{"compound": "NbMnB", "space_group": "P-62m", "method": "r2SCAN", "shear modulus μ [GPa]": 196, "elastic modulus [GPa]": 478}
{"compound": "LaZnGa", "space_group": "No. 186", "method": "PBE", "shear modulus μ [GPa]": 40.4, "elastic modulus [GPa]": 99}
{"compound": "CrRh", "space_group": "No. 123", "method": "r2SCAN", "shear modulus μ [GPa]": 99, "elastic modulus [GPa]": 251}
{"compound": "ScCoSi", "space_group": "No. 62", "method": "r2SCAN", "shear modulus μ [GPa]": 90}
{"compound": "IrAu3Zn4", "space_group": "No. 139", "method": "r2SCAN", "shear modulus μ [GPa]": 44, "elastic modulus [GPa]": 120}
{"compound": "antiperovskite Sr3PbN", "method": "r2SCAN", "shear modulus μ [GPa]": 27.3, "elastic modulus [GPa]": 68}
{"compound": "V3FeB2", "space_group": "No. 25", "method": "r2SCAN", "shear modulus μ [GPa]": 162, "elastic modulus [GPa]": 382}
{"compound": "Mg3Ti4Nb2N9", "space_group": "No. 88", "method": "r2SCAN", "shear modulus μ [GPa]": 183, "elastic modulus [GPa]": 442}
{"compound": "ilmenite-type CuVO3", "space_group": "No. 148", "method": "r²SCAN+rVV10", "shear modulus μ [GPa]": 44, "elastic modulus [GPa]": 121}
{"compound": "GdRhO3", "space_group": "No. 63", "method": "r2SCAN", "shear modulus μ [GPa]": 93.3, "elastic modulus [GPa]": 244}
{"compound": "CoSn(BO3)2", "space_group": "No. 148", "method": "r²SCAN+U", "shear modulus μ [GPa]": 82, "elastic modulus [GPa]": 213}
{"compound": "KCuBr2", "space_group": "No. 205", "system": "nonmagnetic calculation", "method": "r2SCAN", "shear modulus μ [GPa]": 4, "elastic modulus [GPa]": 10}
{"compound": "ordered ThSe1.5S0.5", "space_group": "No. 11", "method": "r²SCAN+rVV10", "shear modulus μ [GPa]": 39}
{"compound": "TaNbCN", "space_group": "R3m", "system": "no spin", "method": "r2SCAN", "shear modulus μ [GPa]": 165, "elastic modulus [GPa]": 423}
{"compound": "alpha-UO3", "space_group": "P-3m1", "method": "r²SCAN+U", "shear modulus μ [GPa]": 49, "elastic modulus [GPa]": 136}
{"compound": "TaAl3B5", "space_group": "No. 164", "method": "PBE", "shear modulus μ [GPa]": 55, "elastic modulus [GPa]": 147}